Simulation summary

trigonal KTlCl2 in No. 164 | r²SCAN | harmonic mean of the directional hole effective masses: 1.312 m_0 | Voigt–Reuss–Hill shear modulus: 7.90 GPa | isotropic Young's modulus in the Voigt–Reuss–Hill (VRH) scheme: 21.02 GPa | elastic modulus C11: 25.80 GPa | elastic modulus C12: 16.58 GPa
ordered W0.5Mo0.5Se2, 2D sheet | HSE06@PBE (remark: doubtful: the step to a band edge, which was taken from another method's bands, may not hold here) | E_vac − E_CBM: 3.25 eV
B1 strontium oxide | GLLB-SC (remark: doubtful) | harmonic mean of the directional hole effective masses: 1.457 m_0
trigonal ordered WSe1.5Te0.5 in No. 156, +1% biaxial strain in the (0001) plane, other dimensions held | PBE0@PBE | calculated band gap: 1.90 eV
rhombohedral Bi2RuFeO6 in No. 146, -3% biaxial strain in the (0001) plane | GGA-PBE | perpendicular strain ε_⊥ along the (0001) normal: 4.855 %
In2Al5BN8 in P3m1, at 4.5 GPa | HSE06@PBE | calculated minimum direct band gap: 2.131 eV
LaH2F in P6/mmm, -3% uniaxial strain along [11-20] | r²SCAN | lowest zone-center optical phonon frequency (negative if imaginary): 53.68 cm⁻¹ | direction-averaged optical dielectric constant: 3.579
tetragonal ordered Hf0.25Zr0.25Ti0.5O2 in No. 115 | MACE-MPA-0 (machine-learned potential) | atomic volume: 10.9 Å³ per atom